Calculated properties

When Ac5NpN6 (C2/m, No. 12) is calculated with r²SCAN, the density of states at the Fermi level with spin-orbit coupling is 0.28 per eV per atom.
When Hf2RuPt (Cmcm) is calculated with r²SCAN, the unscreened free-carrier plasma energy ħω_p is 3.29 eV, the minimum unscreened plasma energy over polarizations is 1.75 eV, the lowest plasmon energy is 13.93 eV, the αs (opaque sample) is 46 %, the VLT (10 nm film) is 22 % and the spectral extent of optical hyperbolicity is 0.00 eV.
When Ca3Pd4Ge4 (I-43m, No. 217) is calculated with r²SCAN, the plasma frequency ωp is 3.66 eV, the rms band velocity at the Fermi level is 4.88 ×10⁵ m/s and the ρ·λ is 18.8 ×10⁻¹⁶ Ω m².
We ran r²SCAN on Y2IrSi (Amm2, No. 38) and found that its elastic constant C11 is 134 GPa, its elastic constant C12 is 92.5 GPa, its elastic constant C13 is 95.6 GPa, its elastic constant C22 is 124 GPa, its elastic constant C23 is 66.5 GPa and its elastic constant C33 is 135 GPa.
When La(HSO4)3 (P63) is calculated with r²SCAN, the Eg (r2SCAN, no SOC) is 5.20 eV.
When ZrPdZn (Immm, No. 71) is calculated with r²SCAN, the nearest-neighbour Zn–Zn distance is 2.58 Å, the minimum palladium–zinc bond distance d_min is 2.59 Å and the nearest-neighbour Zr–Zr distance is 2.76 Å.
When RbCuF4 (P2_1/c, No. 14) is calculated with r2SCAN shifted to the HSE06 gap, the long-wavelength limit of the optical refractive index n∞ is 1.83, the ε∞ is 3.36, the 589 nm refractive index is 1.99, the optical birefringence (λ → ∞) is 0.209, the birefringence Δn at 589 nm is 0.345 and the Abbe's number is 5.8.
We ran r2SCAN+U shifted to the HSE06 gap on Sr2Fe(BO3)2 (C2/m, No. 12) and found that its refractive index n for 589 nm light polarised at 13° to the c axis is 1.76, its index of refraction at 589 nm along a principal axis tilted 17° from a is 1.83 and its principal refractive index at 589 nm (6° from b) is 1.83.
When MgSc2S3 (P-3m1, No. 164) is calculated with r²SCAN, the wavelength of the reflectance dip is 420 nm and the reflectivity at the dip wavelength is 7 %.
When ordered RbIn0.5Ga0.5Br3 (Fm-3m, No. 225) is calculated with r2SCAN+rVV10, the hull distance is 76 meV per atom, the cohesive energy per atom is 2.94 eV per atom and the density is 4.08 g/cm³.
When Sr2In2Bi2P (C2/m, No. 12) is calculated with r2SCAN+rVV10, the Bader volume averaged over Sr sites is 21.5 Å^3, the Bader volume averaged over In sites is 26.5 Å^3, the Bader volume averaged over Bi sites is 42.5 Å^3 and the Bader volume averaged over P sites is 33.0 Å^3.
We ran r2SCAN+rVV10 on α-ZnC2O4·2H2O and found that its O 2p orbital occupancy per atom is 4.9 and its VBM-referenced center of mass of the occupied O 2p partial DOS is -3.83 eV.